Computed values

Task: estimate the r²SCAN result for Bi2Pt2O7 in Fd-3m.
Answer: formation energy -0.98 eV per atom

Q: What does r²SCAN+rVV10 give for C4 K3 S1 in P3m1?
A: The reflectance difference between polarizations at 1064 nm is 47 points.